First-principles data

| formula | symmetry | method | remark | result | lab value |
|---|---|---|---|---|---|
| cubic Mg6AlO8 | Fm-3m | r²SCAN | - | total magnetic moment per atom 0.07 μ_B/atom | - |
| trigonal Fe2Te | P-3m1 | r²SCAN + SOC | - | magnetic anisotropy constant K 5.49 MJ/m³; magnetocrystalline anisotropy (MCA) 0.98 meV per magnetic atom; magnetocrystalline anisotropy field μ₀H_A 12 T; magnetic hardness parameter 2.22; BH_max limit 278 kJ/m³; magnetization due to electron spin 1.18 T | - |
| cubic Sr3LaP3 | P2_13 | r²SCAN+rVV10 shifted to the HSE06 gap | - | static refractive index n(0) 2.94; ε_inf 8.62; optical constant n at 589 nm 3.70; photon energy at which the direct absorption coefficient reaches 1 μm⁻¹ 1.84 eV; theoretical energy difference ΔE (absorption onset minus band gap) 0.02 eV; photon energy at which the direct absorption coefficient reaches 10 μm⁻¹ 2.29 eV | - |
| Zr8S3 | C2/m | r²SCAN | - | average Bader charge of Zr 0.62 e; average Bader charge of S -1.66 e | - |
| cubic K6PbI8 | Fm-3m | r²SCAN+rVV10 | - | average Bader charge of K 0.83 e; average Bader charge of Pb 1.02 e; average Bader charge of I -0.75 e | - |
| ZnIn2Bi | R3m | r²SCAN+rVV10 | - | width of the hyperbolic region 0.00 eV; mean imaginary part of the interband dielectric function from 800 to 2500 nm 71 | - |
| monoclinic Sr2Ru2As2N | C2/m | r²SCAN | - | absolute value of eQV_zz/h at the ruthenium nucleus 26.3 MHz; highest Ru NQR frequency 7.37 MHz; electric field gradient Vzz at As -6.03 ×10²¹ V/m²; η of the EFG at As 0.43; absolute value of eQV_zz/h at the arsenic nucleus 45.3 MHz; highest As NQR frequency 23.3 MHz | - |
| orthorhombic Fr3PaSe4 | Cmmm | HSE | - | theoretical minimum direct band gap 2.22 eV; theoretical fundamental gap including spin–orbit effects 1.93 eV; theoretical direct band gap with SOC 1.97 eV | - |
| tetragonal ZnGa4 | P-42_1c | r²SCAN | - | ρλ along the worst axis 14.9 ×10⁻¹⁶ Ω m² | - |
| graphite (C) | P6_3/mmc | r²SCAN+rVV10 | - | K0 165 GPa | bulk modulus 33 GPa (graphite, 298 K) |
| monoclinic ThI3Cl | C2/m | r²SCAN+rVV10 | - | m*_DOS,h 2.1 m_0; valence-band effective DOS at 300 K 7.7e+19 cm⁻³; VB1–VB2 splitting 0.07 eV | - |
| cubic NaPd6InO8 | Pm-3 | r²SCAN | - | mean Na Bader volume 8.1 Å³; mean Pd Bader volume 14.5 Å³; mean In Bader volume 11.4 Å³; mean O Bader volume 10.3 Å³ | - |
| triclinic PdP3O9 | P-1 | r²SCAN | - | density of states effective mass for electrons 7.8 m_0; conduction band effective density of states Nc at 300 K 5.5e+20 cm⁻³; ΔE to next CB (same spin) 0.07 eV; separation between the spin-up and spin-down conduction band minima 0.28 eV; hole mass 20 m_0; m*_DOS,h 8.1 m_0 | - |
| tetragonal Nb2Ni9Zn | P4/mmm | r²SCAN | - | Re εr at 633 nm wavelength 1.7; imaginary dielectric function ε2(633 nm) 41 | - |
| cubic Mn4Zn9 | I-43m | r²SCAN | metallic, and in good metals electrons carry most of the heat | B/G 1.98; compressional wave velocity 4.48 km/s; transverse sound velocity 2.46 km/s; mean sound velocity vm 2.74 km/s; Debye temperature (ΘD) 336 K; lower limit of lattice thermal conductivity 0.89 W/m·K | - |
| hexagonal K2NaSb | P6_3/mmc | r²SCAN+rVV10 | - | electron band mass 0.17 m_0 | - |
| Sc4Mg5Ag | P4/mmm | r²SCAN | - | theoretical electronic band gap 0.00 eV | - |
| tetragonal ZrIn2Al | I-4m2 | r²SCAN | - | 3p orbital population per Al atom (occupied states) 2.1; mean energy of the filled aluminum 3p states measured from the Fermi level -3.06 eV | - |
| monoclinic NiMnIO6 | C2/c | r²SCAN+U | - | magnetic polarization J 0.72 T | - |
| orthorhombic ZrW2B4 | Immm | r²SCAN | - | B–B nearest-neighbor distance 1.83 Å; NN W–B separation 2.34 Å; NN Zr–B separation 2.47 Å | - |
| monoclinic Cs3RbAg2Sb2 | Pm | r²SCAN+rVV10 shifted to the HSE06 gap | - | index of refraction at 589 nm along a principal axis tilted 33° from a 2.73; refractive index along the b axis at 589 nm 3.44; index of refraction at 589 nm for light polarized 50° from the c-axis 3.58 | - |
| trigonal V4CP2N | P-3m1 | r²SCAN | - | V 3d partial density of states at the Fermi level per eV per V atom 0.97; C 2p partial density of states at the Fermi level per eV per C atom 0.074; P 3p partial density of states at the Fermi level per eV per P atom 0.14; N 2p partial density of states at the Fermi level per eV per N atom 0.096 | - |
| ScMn2Pd5 | I4/mmm | r²SCAN | - | ωp 3.71 eV; root-mean-square Fermi velocity 4.96 ×10⁵ m/s; figure of merit ρ0λ 20.9 ×10⁻¹⁶ Ω m²; lowest free-carrier plasma energy 3.67 eV; largest principal value of ωp 3.73 eV; best-axis ρλ 19.9 ×10⁻¹⁶ Ω m² | - |
| In3HfF9 | Cc | r²SCAN | - | 2p orbital population per F atom (occupied states) 5.5; normalized first moment of the occupied F 2p projected density of states about the VBM -4.90 eV | - |
| monoclinic Cs2Cd2Po2S | C2/m | HSE | - | theoretical minimum direct band gap 1.81 eV; theoretical fundamental gap including spin–orbit effects 1.19 eV; theoretical direct band gap with SOC 1.19 eV | - |
| hexagonal Hf2ZnN | P6_3/mmc | r²SCAN | - | K0 154 GPa | - |
| hcp Na | - | r²SCAN | - | theoretical electronic band gap 0.00 eV | Na (bcc, Im-3m): band gap 0 eV (a metal, no gap) |
| monoclinic Ba2WO3F4 | Cc | r²SCAN | - | stiffness matrix element C44 29.4 GPa; stiffness matrix element C55 37.6 GPa; stiffness matrix element C66 33.4 GPa; stiffness matrix element C15 -17.3 GPa; stiffness matrix element C25 2.8 GPa; stiffness matrix element C35 -15.0 GPa | - |
| YPt7Sn2Ge2 | I4/mmm | r²SCAN | - | electronic DOS at the Fermi energy 0.30 per eV per atom | - |
| C14H7NaO8 | P-1 | r²SCAN+rVV10 | - | K0 23 GPa | - |
| monoclinic C16H14CuN8 | P2_1/c | r²SCAN+rVV10 shifted to the HSE06 gap | - | refractive index along the b axis at 589 nm 1.78; n (λ = 589 nm, E nearly ⊥ bc) 1.86; index of refraction at 589 nm for light polarized 3° from the c-axis 2.06 | - |
| cubic Fe2Sc2O7 | Fd-3m | r²SCAN+U | - | μ_Fe 3.56 μ_B | - |